Simulation summary

- Sc-Ag-Sn compound ScAgSn$_{2}$ [P4/mmm, No. 123]: DFT (PBEsol) frequency of the lowest Γ-point optical mode (negative values denote imaginary frequencies) 80.08 cm-1
- scandium titanium oxide Sc$_{2}$Ti$_{4}$O$_{11}$ [C2/m, No. 12]: HSE06 hybrid DFT frequency of the lowest Γ-point optical mode (negative values denote imaginary frequencies) 113.8 cm-1
- Ru-Cu-Ag compound RuCu$_{2}$Ag [F$\bar{4}$3m, No. 216]: DFT (PBEsol) frequency of the lowest Γ-point optical mode (negative values denote imaginary frequencies) 150.3 cm-1
- CsBrF$_{2}$ [R$\bar{3}$m, No. 166], -0.75% biaxial strain in the (0001) plane: DFT (PBEsol) frequency of the lowest Γ-point optical mode (negative values denote imaginary frequencies) 69.09 cm-1, orientationally averaged electronic relative permittivity ε$_{r}$,∞ 2.776, orientationally averaged refractive index in the long-wavelength limit 1.666, birefringence n$_{∥}$ − n$_{⊥}$ relative to the optic axis 0.225
- Li2HgSnSeTe3 [Cm], +2.4% uniaxial strain along [010], other dimensions held: DFT (PBEsol) frequency of the lowest Γ-point optical mode (negative values denote imaginary frequencies) 32.73 cm-1
- indium gallium aluminum oxide In$_{5}$GaAl$_{2}$O$_{12}$ [P1, No. 1], +2% biaxial strain in the (100) plane: r2SCAN meta-GGA frequency of the lowest Γ-point optical mode (negative values denote imaginary frequencies) 105.4 cm-1, orientationally averaged electronic relative permittivity ε$_{r}$,∞ 4.011, orientationally averaged refractive index in the long-wavelength limit 2.003
- SnMoS2Se2 [P-6m2]: r2SCAN+rVV10 frequency of the lowest Γ-point optical mode (negative values denote imaginary frequencies) -47.74 cm-1
- Ba2Sn3O8 [C2/m]: HSE06 hybrid DFT frequency of the lowest Γ-point optical mode (negative values denote imaginary frequencies) 96.80 cm-1
- hafnium tantalum oxide HfTaO$_{4}$ [I4$_{1}$md, No. 109]: PET-OMat-S (machine-learned potential) frequency of the lowest Γ-point optical mode (negative values denote imaginary frequencies) 84.38 cm-1
- TaSnSe2 [P-6m2], -0.75% uniaxial strain along [1-100]: DFT (PBEsol) frequency of the lowest Γ-point optical mode (negative values denote imaginary frequencies) 28.97 cm-1
- Hf-Os-Ir-Al compound HfOsIrAl [F$\bar{4}$3m, No. 216]: PET-OMAD-S+D3(BJ) (machine-learned potential) frequency of the lowest Γ-point optical mode (negative values denote imaginary frequencies) 180.4 cm-1, Tr(κ$_{L}$)/3 at 300 K 28.98 W m⁻¹ K⁻¹, κ$_{l}$,avg (300 K, no isotope scattering) 29.61 W m⁻¹ K⁻¹
- Si2CGe [Fmm2]: DFT (PBEsol) frequency of the lowest Γ-point optical mode (negative values denote imaginary frequencies) 151.0 cm-1